First-principles data

Compound; Case; Method; Remark; Result
amorphous HfO2 with 6.7 F per nm²; "surface O atom (bonded to 3 Hf, and to Al of the adsorbate; 3.1 Å below the adsorbate-free surface's top heavy atom) beside intact adsorbed AlEt3, coverage 0.84 per nm²"; r²SCAN ΔSCF on r²SCAN+rVV10 geometries; "its lab check passed, but had no case like this; one small patch, and a learned potential made the glass; the surface is metastable, as it has a lower form"; "binding energy Eb of the oxygen 1s level with respect to the vacuum level of the surface without adsorbates (calibrated to one measured line) 536.49 eV; O 1s binding energy shift relative to the substrate peak 0.86 eV; O 1s BE shift from the substrate line (initial-state part only) 0.72 eV; relaxation contribution to the O 1s chemical shift with respect to the substrate peak 0.14 eV"
(0001) face of low quartz (α-SiO2), terminated by geminal silanols at 9.7 per nm²; "surface O atom (bonded to H and Si, and to B of the adsorbate; donating an H bond to O; 0.2 Å below the adsorbate-free surface's top heavy atom) beside intact adsorbed BH3, coverage = 0.70/nm2"; r²SCAN ΔSCF on r²SCAN+rVV10 geometries; its lab check passed, but had no case like this; "binding energy Eb of the oxygen 1s level with respect to the vacuum level of the surface without adsorbates (calibrated to one measured line) 539.18 eV; O 1s binding energy shift relative to the substrate peak 1.18 eV; O 1s BE shift from the substrate line (initial-state part only) 0.97 eV; relaxation contribution to the O 1s chemical shift with respect to the substrate peak 0.21 eV"
hydroxylated α-Al2O3(0001) (15.3 bridging OH/nm²); "surface O atom (bonded to H and 2 Al, and to Hf of the adsorbate; donating 2 H bonds to O; 0.1 Å above the adsorbate-free surface's top heavy atom) beside the adsorbed product of the step O-H* + HfI4 → O-HfI3* + HI, coverage = 0.73/nm2"; HSE06 ΔSCF on r²SCAN+rVV10 geometries; "its lab check passed, but had no case like this; the product may have lower forms"; "binding energy Eb of the oxygen 1s level with respect to the vacuum level of the surface without adsorbates (calibrated to one measured line) 535.92 eV; O 1s binding energy shift relative to the substrate peak 1.77 eV"
hydroxylated (001) surface of monoclinic ZrO2 with 7.5 bridging OH groups per nm²; "surface O atom (bonded to H and 2 Zr, and to Hf of the adsorbate; 0.2 Å above the adsorbate-free surface's top heavy atom) beside the adsorbed product of the step O-Hf(NMe2)3* + H2O → O-Hf(NMe2)2(OH)* + HNMe2 (earlier: Hf(NMe2)4 binds at O-H and loses NMe2 as HNMe2), coverage = 0.93/nm2"; r²SCAN ΔSCF on r²SCAN+rVV10 geometries; "its lab check passed, but had no case like this; the product may have lower forms"; "binding energy Eb of the oxygen 1s level with respect to the vacuum level of the surface without adsorbates (calibrated to one measured line) 536.94 eV; O 1s binding energy shift relative to the substrate peak 1.92 eV; O 1s BE shift from the substrate line (initial-state part only) 0.87 eV; relaxation contribution to the O 1s chemical shift with respect to the substrate peak 1.05 eV"
fluorinated hexagonal (wurtzite) ZnO(10-10) with a surface F density of 11.9 nm⁻²; "O atom (bonded to C, and to Zn of the surface; accepting an H bond from O) of intact adsorbed hexafluoroacetylacetone (enol), coverage = 0.75/nm2"; HSE06 ΔSCF on r²SCAN+rVV10 geometries; "its lab check passed, but had no case like this; the surface is metastable, as it has a lower form; at best metastable, as a reacted form is lower; a bond of the surface opens; less sure, as electrons probably drifted into a level that the hole pulls down"; "binding energy Eb of the oxygen 1s level with respect to the vacuum level of the surface without adsorbates (calibrated to one measured line) 539.52 eV; O 1s binding energy shift relative to the substrate peak 2.28 eV"